Computed values

GFN1-xTB (tight binding) run on Si₇Ge (P4̄3m, #215) finished: speed of sound (shear waves, polycrystal) = 4.221 km/s, θ_D from the mean sound velocity = 496.9 K
PET-OMat-S (machine-learned potential) run on RuCoNiPt₂Al₅ (Amm2, #38) finished: speed of sound (shear waves, polycrystal) = 2.659 km/s, θ_D from the mean sound velocity = 374.5 K
PBEsol run on Mg6As3P (R-3m) finished: speed of sound (shear waves, polycrystal) = 3.444 km/s, θ_D from the mean sound velocity = 400.4 K
PBE run on Ba₂TaSnO₆ (Fm3̄m, #225) finished: speed of sound (shear waves, polycrystal) = 2.990 km/s, θ_D from the mean sound velocity = 397.0 K
PET-OMat-S (machine-learned potential) run on Si₃Ge₅ (P4̄3m, #215) finished: speed of sound (shear waves, polycrystal) = 3.494 km/s, θ_D from the mean sound velocity = 407.7 K
PBEsol run on Al₃GaN₄ (P4̄3m, #215) finished: speed of sound (shear waves, polycrystal) = 5.371 km/s, θ_D from the mean sound velocity = 806.3 K
PBEsol run on CsPbBr₂Cl (P4/mmm, #123) finished: speed of sound (shear waves, polycrystal) = 1.420 km/s, θ_D from the mean sound velocity = 139.8 K
MACE-MPA-0 (machine-learned potential) run on HfSnGe2O8 (C222) finished: speed of sound (shear waves, polycrystal) = 3.126 km/s, θ_D from the mean sound velocity = 447.9 K
MACE-MPA-0 (machine-learned potential) run on Mg₂SiGeO₆ (Cm, #8) finished: speed of sound (shear waves, polycrystal) = 4.388 km/s, θ_D from the mean sound velocity = 654.0 K
PET-MAD-S 1.6 (machine-learned potential) run on YScAl₄N₆ (Pm, #6) finished: speed of sound (shear waves, polycrystal) = 4.730 km/s, θ_D from the mean sound velocity = 711.5 K
MACE-MPA-0 (machine-learned potential) run on ZrScAg₃Hg₃ (Pm, #6) finished: speed of sound (shear waves, polycrystal) = 1.492 km/s, θ_D from the mean sound velocity = 182.5 K
MACE-MPA-0 (machine-learned potential) run on Zr₃NbMoWN₆ (Cm, #8) finished: speed of sound (shear waves, polycrystal) = 3.469 km/s, θ_D from the mean sound velocity = 512.2 K